Simulation summary

Task: estimate the DFT (PBEsol) result for CsKLiSb (P21/m) (constrained to the CsRbLiSb lattice).
Answer: Debye temperature from elastic wave velocities 135.2 K

Task: estimate the DFT (PBEsol) result for Hf2GaC (R3m).
Answer: Debye temperature from elastic wave velocities 392.8 K

Task: estimate the DFT (PBEsol) result for CrIr2 (C2/m).
Answer: Debye temperature from elastic wave velocities 463.9 K

Q: What does DFT (PBEsol) give for Co3PdGe4 (C2/m)?
A: The Debye temperature from elastic wave velocities is 396.1 K.

Q: What does DFT (r2SCAN) give for V4Ni (Fmmm) (at 12 GPa)?
A: The Debye temperature from elastic wave velocities is 416.5 K.

Task: estimate the DFT (r2SCAN) result for Ta2V (I4/mmm).
Answer: Debye temperature from elastic wave velocities 253.5 K

Task: estimate the hybrid DFT (HSE06) result for FrAg2CuTe2 (C2/m).
Answer: Debye temperature from elastic wave velocities 92.73 K

Q: What does DFT (r2SCAN) give for WRu6Si5 (Cmmm)?
A: The Debye temperature from elastic wave velocities is 432.2 K.

Q: What does DFT (r2SCAN) give for Sr2TiIrO6 (C2/m) (on the lattice of Sr2HfIrO6)?
A: The Debye temperature from elastic wave velocities is 477.2 K.

Q: What does DFT (PBEsol) give for RhCu5 (Cmmm)?
A: The Debye temperature from elastic wave velocities is 352.9 K.

Task: estimate the DFT (PBEsol) result for SiGe (P-6m2).
Answer: Debye temperature from elastic wave velocities 449.6 K

Q: What does DFT (r2SCAN) give for Nb2PdS4 (C2/m)?
A: The Debye temperature from elastic wave velocities is 276.0 K.

Q: What does DFT (LDA) give for BaAuSeF (P4/nmm)?
A: The Debye temperature from elastic wave velocities is 199.2 K.

Task: estimate the SevenNet-0 (machine-learned potential) result for NdSiO (C2/m) (remark: not the ground state).
Answer: Debye temperature from elastic wave velocities 311.6 K

Task: estimate the DFT (PBEsol) result for Ag2CdPbS3Te (Cm).
Answer: Debye temperature from elastic wave velocities 163.6 K

Task: estimate the hybrid DFT (HSE06) result for Co2NiCuAl4 (Pmm2).
Answer: Debye temperature from elastic wave velocities 602.6 K